Computed values

* the gas-phase ligand exchange ReCl5 + Al(CH3)3 → Re(CH3)Cl4 + Al(CH3)2Cl: ωB97M-V//ωB97X-D3(BJ) (remark: not checked against measurements; a far lower saddle may exist; strong spin-orbit coupling is left out) transition-state enthalpy at 298 K (relative to the separated reactants, triplet path, step 2 of 2) -71.3 kJ/mol
* hydroxylated α-Al₂O₃(0001) surface with 15.3 bridging OH groups per nm², band of the rock of CH2 bonded to C and Ru (mixed with the bend of OH bonded to two Al; twist of CH2 bonded to C and Ru; the 3rd highest in wavenumber of 3 such; one mode per cell) at the reacting site after the step Ru(dmbd)(CO)3 → Ru(dmbd)(CO)2* + CO (dmbd = 2,3-dimethylbutadiene), computational cell 1.4 nm² in area: r2SCAN+rVV10 (remark: such values missed their lab check in r2SCAN+rVV10; the product may have lower forms) harmonic wavenumber 777 cm-1
* amorphous Ga-Zn oxide (Ga:Zn = 2:1), 12 O atoms (those within 4 Å of the defect) at an O vacancy holding one H (charge +1; as H on metal; the missing O was bonded to 2 Ga and 1 Zn; nearest metals Ga at 1.6 Å, Zn at 2.4 Å, Ga at 2.4 Å, Ga at 3.1 Å and Ga at 3.1 Å): r2SCAN (remark: not checked against measurements; a learned potential made the glass; without the cell's charged background, about 0.2 eV higher per unit of positive charge) mean initial-state O 1s binding-energy shift (relative to the same atoms without the defect) 0.13 eV
* ordered Hf₀.₅Zr₀.₅O₂ (space group Pc), N–Ti complex (N_O–Ti_Hf), polar orthorhombic phase, alternating Hf and Zr (001) planes, +1 charge state, 3-fold coordinated O site, C1 symmetry: RPBE at r2SCAN's lattice bond length N-O (at the defect) 1.514 Å